## CaPtSb in P-6m2
r2SCAN results
electrons per atom (filled shells, Pt 5d): 9.3
band centre from the Fermi level (filled shells, Pt 5d): -3.09 eV
electrons per atom (filled shells, Sb 5s): 1.7
band centre from the Fermi level (filled shells, Sb 5s): -9.86 eV
electrons per atom (filled shells, Sb 5p): 4.0
band centre from the Fermi level (filled shells, Sb 5p): -3.14 eV

## BaPdGa2Ge in I4mm
r2SCAN results
field gradient Vzz (Ba): 6.19 ×10²¹ V/m²
field gradient's asymmetry (Ba): 0.00
quadrupole coupling size (Ba): 35.3 MHz
highest NQR line (Ba): 17.7 MHz
field gradient Vzz (Pd): -3.29 ×10²¹ V/m²
field gradient's asymmetry (Pd): 0.00